Calculations on Ca2SnGeTe4 in P2/m with r2SCAN yield an orientationally averaged effective hole mass (harmonic average) of 0.329 m_e.

With PBEsol, we obtain for BaSeCl in Immm (remark: doubtful) an orientationally averaged effective hole mass (harmonic average) of 1.531 m_e.

Calculations on CaAu2SiSTe3 in Cm with r2SCAN (remark: doubtful) yield an orientationally averaged effective hole mass (harmonic average) of 0.376 m_e.

Calculations on Al2NP in P3m1 with r2SCAN (remark: doubtful: the gap is so narrow that the bands may be inverted) yield an orientationally averaged effective hole mass (harmonic average) of 0.420 m_e.